dissociative electron ionisation of isolated CoF2(NH2) (products: CoF2, NH2⁺, 2 e⁻) by B2GP-PLYP-D3(BJ)//ωB97X-D3(BJ) (remark: not checked against measurements) -> thermodynamic threshold (T = 0 K) 12.48 eV
a shorted capacitor of tetragonal (P4mm) KNbO3 (001) between SrO-ended SrRuO3(001) electrodes, 17 cation planes thick, ending in NbO2, cubic perovskite SrRuO3 strained to fit the film, abrupt single-domain model by TASK on r2SCAN+rVV10 geometries (remark: not checked against measurements; carriers spilled into the film in r2SCAN+rVV10, so barriers and fields reflect a pinned band edge, not the interface) -> out-of-plane E-field in the film (negative if depolarizing) -2.3 MV/cm
Zn(acac) adsorbed on Ni(111), acac: acetylacetonate by optB88-vdW//rev-vdW-DF2 (remark: the same calculation in rev-vdW-DF2 missed its lab check) -> E_f (vs. Zn(s), CH4(g), H2O(g), H2(g)) 3.51 eV
aqueous cleavage of the Si-O bond of Si(OH)3-OAs(OH)2 (a cluster model of arsenic-doped oxide) by acid hydrolysis with H3O⁺, 3 further explicit waters, etchant at 1 mol/L, associative path by ωB97M-V/C-PCM//B3LYP-D4 (remark: this method missed its lab check; probably too high, as the hydronium must stay beside the bond) -> Gibbs free energy barrier at 25 °C (largest rise from the reactants or any preceding minimum) 76.5 kJ/mol, log₁₀(k_TST/s⁻¹) per bond (25 °C, [etchant] = 1 M) -0.6
amorphous HfO2 with 6.7 OH/nm², reaction O-H* + Ru(EtCp)2 → O-Ru(EtCp)* + EtCpH (Ru(EtCp)2 = bis(ethylcyclopentadienyl)ruthenium) at a full inhibitor layer of (dimethylamino)trimethylsilane (bound by SiMe3(NMe2) + H* → SiC3H9* + C2H7N; 2.5 per nm²), less one molecule per cell,, 1.19 nm² cell by rev-vdW-DF2//r2SCAN+rVV10 (remark: not checked against measurements; one patch of a glass that a learned potential made) -> energy change of reaction from isolated reactants to adsorbed products 1.00 eV, ΔE_rxn (separated reactants → separated products) 1.44 eV
the reaction AlCl* + H* → Al* + HCl* on W(110) by harmonic transition-state theory on optB88-vdW//rev-vdW-DF2 (remark: the same calculation in rev-vdW-DF2 missed its lab check on barriers) -> log10 of the forward rate constant in site⁻¹ s⁻¹ at 200 °C and unit coverages -11.0, log10 of the forward rate constant in site⁻¹ s⁻¹ at 300 °C and unit coverages -6.8, log10 of the forward rate constant in site⁻¹ s⁻¹ at 400 °C and unit coverages -3.8, lg(k_rev/s⁻¹) at 300 °C, site-normalised, unit coverages 12.1
amorphous InGaZnO4 of low density (4.75 g/cm³), O atom (bonded to 1 In, 1 Ga and 1 Zn; 2.80 Å from the defect) at interstitial H (charge -1; as a hydroxyl; nearest metals Zn at 2.5 Å, Zn at 2.5 Å, Zn at 3.2 Å, Ga at 3.6 Å and In at 3.6 Å) by DFT-r2SCAN (remark: not checked against measurements; a learned potential made the glass; metals trap two of the electrons, and in HSE06 such forms are almost never as stable as charge +1; without the cell's charged background, about 0.2 eV higher per unit of positive charge; with the core hole its sign may differ) -> O 1s binding energy shift in the initial-state approximation, relative to the O mean in the pristine film -0.05 eV, initial-state oxygen 1s core-electron binding energy minus that of the same atom without the defect 0.09 eV
D022 Al3Hf(112) with a flat, clean surface, 116 Å² surface cell by PBEsol + Boltzmann transport (remark: the same calculation in r2SCAN missed its lab check on pure metals) -> diffusivity of surface scattering, 1 - p (0 if perfectly specular) 0.713, (ρ_film − ρ0)·t/2 for a thick film with two identical surfaces, averaged over current directions 18.84 μΩ cm nm, thickness-normalized surface resistivity contribution, Δρ·t per surface, thick film, [11-1] current direction 20.56 μΩ cm nm, thickness-normalized surface resistivity contribution, Δρ·t per surface, thick film, [1-10] current direction 17.06 μΩ cm nm, surface diffuseness 1 − p of the unrelaxed structure (0 = fully specular) 0.703, thickness-normalized surface resistivity contribution, Δρ·t per surface, thick film, hypothetical perfectly diffuse surface 26.44 μΩ cm nm
wurtzite AlN (P63mc, #186), nearest-neighbor Si_Al–O_N pair, in its lowest form at each charge by DFT-HSE06 (remark: the pair may not be bound; not checked against measurements) -> ΔEf (q = +2, EF = E_VBM) at a hydrostatic volume change ΔV/V0 = -1.5% -57 meV, ΔEf (q = +2, EF = E_VBM) at a hydrostatic volume change ΔV/V0 = +1.5% 54 meV, ΔE_form (-2% biaxial strain, (001) plane, q = +2, EF at VBM) -470 meV, ΔE_form (+2% biaxial strain, (001) plane, q = +2, EF at VBM) 458 meV, change in defect formation energy at -1% strain under uniaxial stress along [100] for charge state +2, most favorable orientation, Fermi level at the VBM -92 meV, change in defect formation energy at +1% strain under uniaxial stress along [100] for charge state +2, most favorable orientation, Fermi level at the VBM 87 meV
clean (0001) facet of Ru, bis(cyclopentadienyl)ruthenium adsorbed on a full inhibitor layer of (dimethylamino)trimethylsilane (bound by SiMe3(NMe2) → SiC5H14N* + ½ H2; 1.9 per nm²), less one molecule per cell,, 1.57 nm² cell by transition-state theory on rev-vdW-DF2//r2SCAN+rVV10 (remark: not checked against measurements; with estimated vibrations) -> Arrhenius desorption activation energy of the intact molecule at 250 °C 0.84 eV, log10 of the first-order rate constant for molecular desorption in s⁻¹ at 150 °C 7.3, log10 of the first-order rate constant for molecular desorption in s⁻¹ at 250 °C 9.2, log10 of the first-order rate constant for molecular desorption in s⁻¹ at 350 °C 10.5
3C-SiC:Al (F-43m, [Al] = 1.8×10²¹ cm⁻³, 3.7% of C sites), periodic array of neutral dopants, at the undoped r2SCAN lattice, no spin-orbit coupling by HSE06 on r2SCAN geometries (remark: not checked against measurements) -> spin magnetic moment per dopant atom 1 Bohr magnetons, local magnetic moment of Al 0.15 Bohr magnetons, magnetic moment on the nearest neighbors of Al 0.22 Bohr magnetons
Ge (Fd-3m, #227), substitutional As on the Ge site at the 30° Shockley partial dislocation, Burgers vector 1/6⟨112⟩, line along ⟨110⟩, glide plane (111), core structure: glide set, with its core atoms paired along the line, one defect per 16.1 Å of line by DFT-r2SCAN (remark: this method missed its lab check in Si) -> binding energy to the dislocation in charge state +1 (positive = attractive) 0.17 eV
Pca2_1 Hf0.5Zr0.5O2 (111) slab in vacuum (5 cation layers), polar axis c, Hf and Zr in alternate planes, with 1 × (O added as a peroxide) on each face per 45 Å² cell by LDA on r2SCAN+rVV10 geometries (remark: not checked against measurements; includes the effect of the field from its faces' net charge) -> slab energy in excess of the bulk crystal and free O2 at 0 K, divided by the total area of both surfaces 1.509 J/m², relative energy (references: bulk monoclinic P21/c and free O2, 0 K) 470.9 meV per cation, reaction energy per O added to the bare film as a peroxide from O2 (negative if favourable) -0.229 eV
α-quartz SiO2, nearest-neighbor C_O–B_Si pair, charge 0, C1 symmetry, local vibrational mode: the 3rd highest of 3, in a phonon gap by RPBE at r2SCAN's lattice (remark: its lab check passed, but had no case like this; may lie within the host's longitudinal optical band) -> mode frequency (harmonic) 865 cm^-1
Si-doped wurtzite AlN with Si on 18.8% of cation sites and charge-compensating vacancies on 6.25% of cation sites, stress-free, one quasi-random Al36Si9N48 cell, single domain by DFT (LDA) (remark: the same calculation in r2SCAN+rVV10 missed its lab check) -> piezoelectric strain constant d33 6.6 pm/V, piezoelectric strain constant d31 -2.7 pm/V, piezoelectric strain constant d15 -3.2 pm/V, d33,f piezo coefficient of a clamped thin film (c-axis direction) 4.97 pm/V
Me-amd* + SiH3* formation from SiH3N(C(CH3)(NCH3))(CH3)* on (110)-oriented, Ru/Si-terminated RuSi in its CsCl-type phase, Me-amd: N,N'-dimethylacetamidinate by rev-vdW-DF2 (remark: this method missed its lab check; it probably has a faster way to split) -> activation barrier relative to the adsorbed reactant 0.68 eV, apparent activation energy relative to the gas-phase reactant -1.61 eV